DFT results

Formula & Case & Method & Remark & Ea,des of the gaseous product at 250 °C (Arrhenius) [eV] & log10 k_des (k_des in s⁻¹) for the gaseous product at 250 °C \\
\hline
amorphous SiO₂ with 4.1 OH per 100 Å² of surface & reaction Mo(cht)(CO)3 → Mo(cht)(CO)2* + CO (Mo(cht)(CO)3 = tricarbonyl(cycloheptatriene)molybdenum) at a full inhibitor layer of trimethoxy(propyl)silane (bound by Si(nPr)(OMe)3 + H* → SiC5H13O2* + CH4O; 2.8 per nm²), less one molecule per cell,, 1.45 nm² cell, gas at 10 Pa & transition-state theory on optB88-vdW//r2SCAN+rVV10 & not checked against measurements; one patch of a glass that a learned potential made; the slab has a lower form; with estimated vibrations & 0.31 & 10.6 \\